Simulation summary

formula, symmetry, method, remark, mixing energy relative to CdIrO3 and HgIrO3 in the Cmcm structure [meV/atom]
ordered Cd0.5Hg0.5IrO3, "Amm2, #38", DFT (PBE), doubtful: the cell and its end members may not have kept one structure, 8.825